## amorphous Si3N4 with 4.3×10¹⁴ cm⁻² NH2 and 4.3×10¹⁴ cm⁻² NH, Mo(CO)6 adsorbed on a full inhibitor layer of octylphosphonic acid (bound by OctPO3H2 + NH2* → PC8H18O3* + NH3; 4.3 per nm²), less one molecule per cell,, in-plane cell area 1.16 nm²
transition-state theory on HSE06-D3(BJ)//r2SCAN+rVV10 results
remark: not checked against measurements; one patch of a glass that a learned potential made; the reference layer relaxed to a lower form; the slab has a lower form; with estimated vibrations
Arrhenius activation energy of molecular desorption at 250 °C: 0.42 eV
lg(k_des/s⁻¹), molecular desorption, T = 150 °C: 11.4
lg(k_des/s⁻¹), molecular desorption, T = 250 °C: 12.4
lg(k_des/s⁻¹), molecular desorption, T = 350 °C: 13.0

## hydroxylated (-111) surface of monoclinic HfO2 with terminal and bridging OH coverages of 2.3 and 2.3 nm⁻², respectively, reaction O-H* + Ru(tmm)(CO)3 → O-Ru(CO)3(tmm·H)* (Ru(tmm)(CO)3 = tricarbonyl(trimethylenemethane)ruthenium), at a gas pressure of 10 Pa, in a 1.31 nm² simulation cell
transition-state theory on optB88-vdW//r2SCAN+rVV10 results
remark: r2SCAN+rVV10 missed its lab check on sticking probabilities; a lower path may exist; the adsorbed and transition states count from slightly different forms of the surface; the reference surface relaxed to a lower form; the surface rearranged as it relaxed; with estimated vibrations
base-10 logarithm of the unimolecular rate constant from the adsorbed state in s⁻¹ at 250 °C: 0.3

## Si0.5Ge0.5(100) with Si-OH and Ge-H on every dimer, zigzagging between the two sides of the row, full inhibitor layer of butanethiol (bound by BuSH → C4H9S* + H*, opening a bond of the surface), 1.22 nm² surface unit cell, packing density 1.6 molecules/nm²
r2SCAN+rVV10 results
remark: this method missed its lab check on layers' densities and losses; one more molecule would fit; this layer may not form
total reaction energy of the layer divided by its number of molecules: -0.96 eV

## pristine Cu(111), (2,4-dimethylpentadienyl)(ethylcyclopentadienyl)ruthenium adsorbed on a full inhibitor layer of acetic acid (bound by AcOH → C2H3O2* + ½ H2; 6.7 per nm²), less one molecule per cell,, in-plane cell area 1.48 nm²
optB88-vdW//r2SCAN+rVV10 results
remark: not checked against measurements
adsorption energy of the intact molecule, negative when bound: -0.90 eV

## hydroxylated monoclinic ZrO2(-111), with 4.5 bridging OH per nm², H2O adsorbed on a full inhibitor layer of ethanol (bound by EtOH + OH* → C2H5O* + H2O; 4.5 per nm²), 1.33 nm² cell
transition-state theory on optB88-vdW//r2SCAN+rVV10 results
remark: r2SCAN+rVV10 missed its lab check on layers' densities and losses
Arrhenius activation energy of molecular desorption at 250 °C: 1.06 eV
lg(k_des/s⁻¹), molecular desorption, T = 150 °C: 4.2
lg(k_des/s⁻¹), molecular desorption, T = 250 °C: 6.6
lg(k_des/s⁻¹), molecular desorption, T = 350 °C: 8.3
lg(k_des/s⁻¹), molecular desorption, T = 450 °C: 9.5

## hydroxylated rutile SnO2(110), with 4.7 terminal OH and 4.7 bridging OH per nm², reaction O-H* + RuO4 → O-RuO3(OH)*, 1.29 nm² cell, gas at 10 Pa
transition-state theory on r2SCAN+rVV10 results
remark: this method missed its lab check on sticking probabilities; sensitive to the slab's thickness
Arrhenius activation energy of the reaction from the adsorbed state at 250 °C: 0.97 eV
log10(A / s⁻¹) for the reaction from the adsorbed state at 250 °C: 11.0
base-10 logarithm of the unimolecular rate constant from the adsorbed state in s⁻¹ at 250 °C: 1.6
log10(forward TOF / s⁻¹) at 250 °C, without the back reaction: -5.8

## pristine W(110), H2 adsorbed on a full inhibitor layer of trimethylamine (bound by NMe3 → C3H8N* + ½ H2; 3.4 per nm²), in-plane cell area 1.48 nm²
r2SCAN+rVV10 results
Δμ per cell on adsorption (positive for positive end outward): 0.02 e Å
ΔΦ: -0.02 eV
ZPE correction to the adsorption energy: 0.04 eV

## pristine Ru(0001), reaction C8H10N* + H2O → PhNMe2 + OH* at a full inhibitor layer of N,N-dimethylaniline (bound by PhNMe2 → C8H10N* + ½ H2; 1.9 per nm²), at a gas pressure of 10 Pa, in a 1.57 nm² simulation cell
transition-state theory on r2SCAN+rVV10 results
remark: this method missed its lab check on layers' densities and losses
Ea for desorption of the gaseous product (Arrhenius, 250 °C): 2.13 eV
log10(ν_des / s⁻¹) of the gaseous product at 250 °C: 20.8
log10 of the desorption rate constant of the gaseous product in s⁻¹ at 250 °C: 0.2

## amorphous WO3 with 4.1 × 10¹⁴ OH/cm² (model of W native oxide), reaction Mo(cht)(CO)3 → C10H7MoO3* + H* (by C-H scission; Mo(cht)(CO)3 = tricarbonyl(cycloheptatriene)molybdenum), at a gas pressure of 10 Pa, in a 1.46 nm² simulation cell
transition-state theory on optB88-vdW//r2SCAN+rVV10 results
remark: r2SCAN+rVV10 missed its lab check on sticking probabilities; a higher saddle may lie on the way; an unconfirmed saddle; an upper limit; one patch of a glass that a learned potential made; with estimated vibrations
base-10 logarithm of the unimolecular rate constant from the adsorbed state in s⁻¹ at 250 °C: -7.4

## TiN (100), bare, reaction Ru(EtCp)2 → C14H17Ru* + H* (by C-H scission, on the surface's metal atoms; Ru(EtCp)2 = bis(ethylcyclopentadienyl)ruthenium) at a full inhibitor layer of benzaldehyde (bound by benzaldehyde → benzaldehyde*; 2.2 per nm²), at a gas pressure of 10 Pa, in a 1.78 nm² simulation cell
transition-state theory on r2SCAN+rVV10 results
remark: not checked against measurements; assumes that the H is carried off; from a constrained structure, not a true saddle; other bonds change too; with estimated vibrations
log₁₀ of the net reaction rate per surface site (s⁻¹) at 150 °C, side reactions ignored: -12.2
log₁₀ of the net reaction rate per surface site (s⁻¹) at 250 °C, side reactions ignored: -10.1
log₁₀ of the net reaction rate per surface site (s⁻¹) at 350 °C, side reactions ignored: -8.6

## bare Mo(110), reaction C8H17S* → C8H16 + SH* at a full inhibitor layer of 1-octanethiol (bound by OctSH → C8H17S* + ½ H2; 5.9 per nm²), 1.54 nm² cell
transition-state theory on rev-vdW-DF2//r2SCAN+rVV10 results
remark: r2SCAN+rVV10 missed its lab check on layers' densities and losses; a higher saddle may lie on the way; with estimated vibrations
Arrhenius activation energy in the forward direction at 250 °C: 1.84 eV
log10[k₊ (s⁻¹)] for the forward reaction at 250 °C: -4.3
base-10 logarithm of the reverse rate coefficient in s⁻¹ at 250 °C: 9.5

## disordered RuO2 on Ru(0001) with an OH density of 3.8 nm⁻² (ruthenium native-oxide model), reaction HfCp(OMe)3 → Hf(OMe)3* + C5H5* (HfCp(OMe)3 = (cyclopentadienyl)trimethoxohafnium), in-plane cell area 1.57 nm²
r2SCAN+rVV10 results
remark: not checked against measurements; one patch of a glass that a learned potential made
adsorbed-product state energy with respect to the isolated reactants (with annealing of the surface): -2.32 eV

## (2×1)-reconstructed Si(100) with each dimer atom capped by a single Cl compared with amorphous SiO2 bearing 4.1 OH/nm², initial uptake of (1-ethyl-1,4-cyclohexadiene)(ethylbenzene)ruthenium with no inhibitor, under 10 Pa of precursor
transition-state theory on rev-vdW-DF2//r2SCAN+rVV10 (no better than guessing on published processes) results
remark: this method missed its lab check on sticking probabilities; first steps on ideal surfaces, not a film's selectivity; one patch of a glass that a learned potential made; the limits are for a further step that takes 1 s or no time; the reference surface relaxed to a lower form; the slab has a lower form; this approach missed its lab check on selectivity; uptake on Cl-terminated Si may be too low; uptake on SiO2 is rough
lower limit of log₁₀[r_uptake(Cl-terminated Si)/r_uptake(SiO2)] at 150 °C: -21.7
upper limit of the log10 uptake rate ratio, Cl-terminated Si vs. SiO2, at 350 °C: -7.1

## pristine Rh(111), reaction Ru(EtCp)2 → C14H17Ru* + H* (by C-H scission; Ru(EtCp)2 = bis(ethylcyclopentadienyl)ruthenium) at a full inhibitor layer of aniline (bound by aniline → C6H6N* + ½ H2; 3.0 per nm²), less one molecule per cell,, in-plane cell area 0.99 nm²
r2SCAN+rVV10 results
remark: r2SCAN+rVV10's magnetism here may be an artefact
reacting C-H distance at the transition state: 1.58 Å
reacting H-Rh distance at the transition state: 1.60 Å
reacting C-Rh distance at the transition state: 2.06 Å

## a-Al2O3 (7.2 OH/nm²), reaction Ru(acac)3 → Ru(acac)2* + acac* (Ru(acac)3 = tris(acetylacetonato)ruthenium), in-plane cell area 2.22 nm²
optB88-vdW//r2SCAN+rVV10 results
remark: r2SCAN+rVV10 missed its lab check on barriers; a lower, reacted state exists; one patch of a glass that a learned potential made; the slab has a lower form
transition-state energy relative to the adsorbed state: 2.10 eV

## pristine Co(0001), MoCl5 adsorbed on a full inhibitor layer of butanethiol (bound by BuSH → C4H9S* + ½ H2; 6.1 per nm²), in-plane cell area 1.47 nm²
optB88-vdW//r2SCAN+rVV10 results
remark: not checked against measurements; the adsorbed precursor is ionized, so this holds only at about one per cell
adsorption energy of the intact molecule, negative when bound: -1.20 eV

## amorphous MoO3 with an OH density of 4.1 nm⁻², as a model of native Mo oxide, reaction O-H* + Ru(EtCp)2 → O-Ru(EtCp)* + EtCpH (Ru(EtCp)2 = bis(ethylcyclopentadienyl)ruthenium) at a full inhibitor layer of (dimethylamino)trimethylsilane (bound by SiMe3(NMe2) + H* → SiC3H9* + C2H7N; 2.7 per nm²), less one molecule per cell,, in-plane cell area 1.46 nm²
rev-vdW-DF2//r2SCAN+rVV10 results
remark: not checked against measurements; a lower path may exist; from a constrained structure, not a true saddle; one patch of a glass that a learned potential made
apparent barrier (transition state vs. separated reactants): 1.33 eV
transition-state energy relative to the adsorbed state: 2.40 eV
ΔE‡ shift of the TS level by the inhibitor (inhibited − uninhibited, best site on each): 1.31 eV

## a-Si2N2O with mixed termination (1.7 NH2 + 3.4 OH + 3.4 NH per nm²), reaction O-H* + MoCl5 → O-MoCl4* + HCl, at a gas pressure of 10 Pa, in a 1.18 nm² simulation cell
transition-state theory on optB88-vdW//r2SCAN+rVV10 results
remark: r2SCAN+rVV10 missed its lab check on sticking probabilities; includes a surface proton's move; its edge-sharing tetrahedra may be unusually reactive; one patch of a glass that a learned potential made; the products lie above the transition state; the saddle may be that of another motion; the slab has a lower form
log₁₀ of the net reaction rate per surface site (s⁻¹) at 150 °C, side reactions ignored: 1.5
log₁₀ of the net reaction rate per surface site (s⁻¹) at 250 °C, side reactions ignored: 3.7
log₁₀ of the net reaction rate per surface site (s⁻¹) at 350 °C, side reactions ignored: 4.1
log₁₀ of the net reaction rate per surface site (s⁻¹) at 450 °C, side reactions ignored: 4.1

## Si(100)-(2×1) surface with one OH and one H per dimer and all OH groups aligned on one side of the row, reaction Ru(tmm)(CO)3 → Ru(tmm)(CO)2* + CO (Ru(tmm)(CO)3 = tricarbonyl(trimethylenemethane)ruthenium) at a full inhibitor layer of (dimethylamino)trimethylsilane (bound by SiMe3(NMe2) + H* → SiC3H9* + C2H7N; 3.4 per nm²), at a gas pressure of 10 Pa, in a 1.18 nm² simulation cell
transition-state theory on r2SCAN+rVV10 results
remark: not checked against measurements; a surface atom is drawn up, over an unknown barrier; from a constrained structure, not a true saddle; its electronic state is in doubt; other bonds change too; with estimated vibrations
Arrhenius activation energy of the reaction from the adsorbed state at 250 °C: 5.79 eV
log10(A / s⁻¹) for the reaction from the adsorbed state at 250 °C: 13.3
base-10 logarithm of the unimolecular rate constant from the adsorbed state in s⁻¹ at 250 °C: -42.5
log10 of the reactive uptake coefficient at 250 °C: -57.3

## a-InGaZnO4 (6.9 OH/nm²), reaction O-H* + MoF6 → O-MoF5* + HF (with that O pulled off the surface in the product's settled form), at a gas pressure of 10 Pa, in a 1.16 nm² simulation cell
transition-state theory on rev-vdW-DF2//r2SCAN+rVV10 results
remark: this method missed its lab check on sticking probabilities; a lower, reacted state exists; includes a rearrangement of the surface; one patch of a glass that a learned potential made; other bonds change too; the slab has a lower form; with estimated vibrations
log₁₀ of the net reaction rate per surface site (s⁻¹) at 150 °C, side reactions ignored: 1.9
log₁₀ of the net reaction rate per surface site (s⁻¹) at 250 °C, side reactions ignored: 3.9
log₁₀ of the net reaction rate per surface site (s⁻¹) at 350 °C, side reactions ignored: 4.1
log₁₀ of the net reaction rate per surface site (s⁻¹) at 450 °C, side reactions ignored: 4.1

## pristine Ir(111), MoCl5 adsorbed on a full inhibitor layer of aniline (bound by aniline → aniline*; 1.3 per nm²), less one molecule per cell,, at a gas pressure of 10 Pa, in a 1.59 nm² simulation cell
transition-state theory on rev-vdW-DF2//r2SCAN+rVV10 results
remark: not checked against measurements; with estimated vibrations
log10 θ_mol,eq (fractional, non-reactive) at 400 °C: 0.0

## clean NiSi(010) (Pnma setting, b the shortest axis), reaction Ru(EtCp)2 → C14H17Ru* + H* (by C-H scission; Ru(EtCp)2 = bis(ethylcyclopentadienyl)ruthenium) at a full inhibitor layer of aniline (bound by aniline → C6H6N* + H*; 2.7 per nm²), at a gas pressure of 10 Pa, in a 1.13 nm² simulation cell
transition-state theory on r2SCAN+rVV10 results
remark: not checked against measurements; from a constrained structure, not a true saddle; the slab has a lower form; the top may be a constrained point on the way into the layer; with estimated vibrations
Arrhenius activation energy of the reaction from the adsorbed state at 250 °C: 1.62 eV
log10(A / s⁻¹) for the reaction from the adsorbed state at 250 °C: 13.0
base-10 logarithm of the unimolecular rate constant from the adsorbed state in s⁻¹ at 250 °C: -2.6
base-10 logarithm of the reverse rate coefficient in s⁻¹ at 250 °C: -2.9
log10 of the reactive uptake coefficient at 250 °C: -12.5

## a-SiO2 (4.1 OH/nm²), (ethylcyclopentadienyl)(pyrrolyl)ruthenium adsorbed on a full inhibitor layer of (dimethylamino)trimethylsilane (bound by SiMe3(NMe2) + H* → SiC3H9* + C2H7N; 2.8 per nm²), in-plane cell area 1.45 nm²
HSE06-D3(BJ)//r2SCAN+rVV10 results
remark: not checked against measurements; one patch of a glass that a learned potential made; the slab has a lower form
adsorption energy of the intact molecule, negative when bound: -0.68 eV

## a-TiO2 at 4.1 OH nm⁻² with surface-bound O-Ru(EtCp)* from the Ru(EtCp)(pyrrolyl) + O-H* ligand-exchange step with pyrrole elimination, H2 adsorbed, at a gas pressure of 10 Pa, in a 1.46 nm² simulation cell
transition-state theory on optB88-vdW//r2SCAN+rVV10 results
remark: not checked against measurements; one patch of a glass that a learned potential made
log10 θ_mol,eq (fractional, non-reactive) at 250 °C: -9.3